Computed values

- Cu2MgCl4 [P-42m, No. 111]: PBEsol0 computed smallest direct gap 4.083 eV
- CsKLuInCl6 [R3, No. 146], cell parameters taken from CsKScInCl6: r2SCAN computed smallest direct gap 3.663 eV
- BaSrTe2O8 [R-3]: HISS+SOC computed smallest direct gap 5.677 eV, hole mass (harmonic mean over directions) 3.039 m_e, shear modulus (Hill average) 12.07 GPa, Young's modulus (Hill average) 32.76 GPa, elastic constant C11 60.37 GPa, elastic constant C12 40.14 GPa
- CsPdBr3 [C2/m, No. 12]: optB88-vdW computed smallest direct gap 1.107 eV
- KSrI3 [Cmcm, No. 63], at 2 GPa: sX-LDA computed smallest direct gap 4.354 eV
- Sn2GeSi [C2, No. 5]: r2SCAN (remark: doubtful: the gap is so narrow that the bands may be crossed or inverted) computed smallest direct gap 0.285 eV
- Pb2CdS2Se [P-3m1, No. 164]: HSE06 computed smallest direct gap 1.294 eV
- Al2PBi [I-42d, No. 122], +3% strain along the [001] axis, no transverse cell relaxation: r2SCAN computed smallest direct gap 1.391 eV
- Tl2SnPbBr6 [R3, No. 146]: DD-PBE0 computed smallest direct gap 3.170 eV
- alpha-SnSe: HSE06 computed smallest direct gap 1.335 eV; vs lab value: smallest direct gap 1.3 eV (bulk)
- ScAl2N3 [Imm2, No. 44]: SCAN+rVV10 computed smallest direct gap 2.913 eV
- Al5As3Sb2 [R3m], on the lattice of Ga5As3Sb2: HISS computed smallest direct gap 1.733 eV
- α-Li2O, (110)-plane biaxial strain: -4.5%: HSE06 computed smallest direct gap 7.565 eV
- Ag2InBS4 [I-4], on the lattice of Ag2GaBS4: r2SCAN computed smallest direct gap 2.013 eV
- PbHgS2 [Pmn21], at 1 GPa: LC-ωPBE computed smallest direct gap 5.540 eV
- Na2Li2CaP2 [R-3m, No. 166], cell parameters taken from Na2Li2SrP2: M05-2X computed smallest direct gap 3.530 eV